First-principles data

trigonal Pb3SSeTe(11-20) [P3m1, no. 156], 10.9 Å slab | r2SCAN meta-GGA | ionization energy 4.7 eV
tetragonal Ni2HfSi2 [I4/mmm, no. 139], Bi_Si defect, 1 in every 10 substituted | DFT (PBEsol) | substitution energy 3.4 eV
TaSi5C6 [P3m1], neutral Si-on-Ta antisite, 48-atom cell | r2SCAN meta-GGA | density of states within about 0.4 eV of the Fermi level 0.101 states/eV per atom
MgZnO2 [P4/mmm] | DFT (PBEsol) | volume 10 Å³/atom
tetragonal ordered Sc0.8Al0.2N(110) [I4/mmm, no. 139], 6.7 Å slab | DFT-LDA | electron affinity 3.3 eV
orthorhombic NbWO4(010) [Cmmm, no. 65], 7.0 Å slab | optB88-vdW | computed band gap 0.0 eV
rock salt titanium nitride | DFT-LDA | lattice constant a 4.176 Å | density 5.642 g/cm³ | mean distance to the nearest neighbour 2.088 Å | shortest distance between two atoms 2.088 Å; vs expt.: a = 4.238 Å (NaCl type), density 5.43 g/cm³ (theoretical density)
LiO [P-62m], neutral Li vacancy (site 1 of 2), 36-atom cell, Li-rich | r2SCAN meta-GGA (remark: doubtful: it includes the strain energy of another functional's geometry) | formation energy 3.8 eV